{"formula": "enargite-type Cu3SbS4", "case": "P atom occupying a Sb lattice site, on 1 of 4 sublattice sites", "xc": "r2SCAN+SOC", "near-Fermi-level density of states (DOS, window half-width ≈ 0.4 eV) [states/eV per atom]": 0.148}
{"formula": "tetragonal Ba6SiGeO2", "sg": "I-42m", "xc": "HSE06", "formation enthalpy [eV atom⁻¹]": -1.34}